First-principles data

When one impact of a neutral 4 eV Xe atom on bare Pt(111) slab (incident at 45° from the normal, on a line that passes 1.71 Å from Pt at the top and 0.47 Å from Pt at the top, slab at 0 K, at the moment of the greatest force on the projectile) is calculated with r2SCAN (remark: not checked against measurements; one trajectory, not a mean), the potential energy relative to the slab at rest and the projectile at infinity is 1.44 eV.
We ran RPBE on r2SCAN geometries on one impact of a neutral 35 eV Ar atom on Si(100)-(2×1), with one Br on each dimer atom (incident along the normal, aimed at a point 0.1 Å from the middle of the widest gap between the top atoms, on a line that passes 1.90 Å from Si 1.2 Å below the top and 0.15 Å from Si 2.5 Å below the top, slab at 0 K, at the moment of the greatest force on the projectile) (remark: not checked against measurements; one trajectory, not a mean) and found that its potential energy relative to the slab at rest and the projectile at infinity is 18.64 eV.